Formula & Symmetry & System & Method & Remark & Result \\
\hline
Cs2AgBr7 & I4/mmm & on the lattice of Rb2AgBr7 & DFT (PBEsol) & doubtful & hole mass (harmonic mean over directions) 0.239 m_e \\
Ni$_{2}$ZrTi & C2/m, no. 12 & - & r2SCAN meta-GGA & - & lattice constant a 9.701 Å; lattice constant b 3.124 Å; lattice constant c 7.966 Å; density 7.056 g/cm³; mean distance to the nearest neighbour 2.533 Å; β of the conventional cell 90.19 ° \\
Fe5Ga2Si & I4/mmm & - & DFT (PBEsol) & - & lattice constant a 3.935 Å; lattice constant c 11.29 Å; density 8.485 g/cm³; mean distance to the nearest neighbour 2.394 Å \\
AuGeSb & F$\bar{4}$3m, no. 216 & - & MS2 & - & volume 22.7 Å³/atom \\
Mn$_{2}$Co$_{21}$B$_{6}$ & Fm$\bar{3}$m, no. 225 & +0.75% biaxial strain in the (001) plane & DFT (PBEsol) & - & density of states within about 0.4 eV of the Fermi level 1.226 states/eV per atom; spin polarisation near the Fermi level -21.48 %; largest spin moment on one atom 2.402 μB; energy relative to the unstrained cell 1.340 meV/atom; mean in-plane stress, positive in tension 2.955 GPa \\
C$_{10}$H$_{10}$Cl$_{4}$N$_{2}$Pt & C2/m, no. 12 & at 3 GPa & optB88-vdW & - & calculated smallest direct gap 0.877 eV \\
Hf3ZrO8 & Cm & - & SevenNet-0+D3(BJ) (machine-learned potential) & - & volume 10.0 Å³/atom \\
K2PbI4 & Imma & - & HSE06 hybrid DFT & - & calculated smallest direct gap 1.830 eV; hole mass (harmonic mean over directions) 1.756 m_e \\
MgLi$_{2}$SiS$_{4}$ & I$\bar{4}$2m, no. 121 & - & DFT-LDA & - & calculated smallest direct gap 3.207 eV \\
HfSiC2 & Pmc21 & - & r2SCAN meta-GGA & doubtful & energy of formation -0.31 eV/atom \\
Li$_{3}$Nb$_{2}$S$_{11}$ & C2/c, no. 15 & - & r2SCAN meta-GGA & - & mean electron mass 1.47 m_e \\
AsSb$_{2}$S$_{4}$ & R$\bar{3}$m, no. 166 & - & r²SCAN+rVV10 & - & density of states within about 0.2 eV of the Fermi level 0.337 states/eV per atom \\
ZrPdCuIn & P$\bar{4}$3m, no. 215 & - & mBEEF & doubtful: it includes the strain energy of another functional's geometry & energy relative to the F-43m order 5.639 meV/atom \\
Co$_{2}$Ni$_{2}$AgAl$_{5}$ & P2/m, no. 10 & at 2 GPa & SevenNet-0 (machine-learned potential) & - & volume 12.6 Å³/atom \\
K$_{2}$ScInO$_{4}$ & P$\bar{6}$m2, no. 187 & +2% biaxial strain in the (0001) plane & HSE06 hybrid DFT & - & mean electron mass 0.48 m_e \\
WMoO$_{6}$ & - & nanosheet & r2SCAN meta-GGA & - & mean electron mass 0.53 m_e \\
La$_{2}$RhCuB$_{2}$N$_{2}$ & P$\bar{4}$m2, no. 115 & - & HSE06 hybrid DFT & without LO-TO splitting & top optical phonon 1063 cm-1 \\
RuNiCu & Imm2, no. 44 & +0.8% uniaxial strain along [010] & r2SCAN meta-GGA & - & longest distance from Cu to its first shell of neighbours 2.607 Å; mean transverse strain -0.315 % \\
Ir$_{6}$Pt & C2/m, no. 12 & - & r2SCAN meta-GGA & - & bulk modulus 361 GPa \\
BaLi$_{4}$Sb$_{2}$ & R$\bar{3}$m, no. 166 & +6.75% shear strain between [0001] and [11-20] & PBEsol+D3(BJ) & - & calculated smallest direct gap 1.006 eV \\
NbSn2Se2S4 & C2/m & +1.5% biaxial strain in the (001) plane, other dimensions held & HSEsol & - & calculated band gap 0.00 eV \\
HfNbO4 & Pc & - & DFT (PBEsol) & - & volume 10.6 Å³/atom \\
Fr$_{3}$CsBrCl$_{3}$ & Amm2, no. 38 & - & r2SCAN meta-GGA & - & mean electron mass 0.37 m_e \\
Sc$_{3}$Au$_{2}$Zn$_{2}$Sn$_{2}$ & Cm, no. 8 & - & r2SCAN meta-GGA & - & energy of formation -0.63 eV/atom \\